DFT results

## AlRu (space group Pm-3m, no. 221), Al-site Pd at the (110) generalized stacking fault, at the energy maximum along the [001] slip path,
r2SCAN meta-GGA results
remark: this method probably overstates the magnetism
μ(Pd) at the nearest site to the fault plane: 0.05 Bohr magnetons
local magnetic moment on Pd in the bulk-like region away from the fault: 0.00 Bohr magnetons